We ran vdW-DF-cx on Cs2HfBr4ClI (space group I4mm) (remark: doubtful) and found that its mean electron effective mass is 1.44 electron masses.
We ran r2SCAN+rVV10 on LaAl3Si (space group I4mm) and found that its density of states within about 0.4 eV of the Fermi level is 0.423 states/eV per atom.